Calculations on Ba₄Sc₂TaSnO₁₂ [I4/mmm] with HSE yield a calculated E_gap of 0.0 eV.

With HSE, we obtain for the (110) surface of ScHfCo2 [P4/mmm] (4.4 Å film) a calculated E_gap of 0.0 eV.

With PBEsol+DMFT, we obtain for Ni₂RhAl₄ [I4/mmm] a calculated E_gap of 0.0 eV.

With HSEsol, we obtain for the (010) surface plane of BaVS₃ [Cmc2₁] (22.8 Å thin film) a calculated E_gap of 0.0 eV.